First-principles data

crystal & symmetry & functional & V/N [Å3/atom] \\
\hline
CoIr$_{3}$Sb$_{4}$Te$_{4}$ & R3 & SevenNet-0 (machine-learned potential) & 22.4 \\
Pb$_{2}$ClF$_{5}$ & I4mm & hybrid DFT (HSE06) & 24.7 \\
HfTi$_{2}$Pt$_{4}$Bi$_{4}$ & I-42m & PBE0-1/3+SOC & 22.8 \\
BaScB2O6 & R-3 & OFR2 & 12.9 \\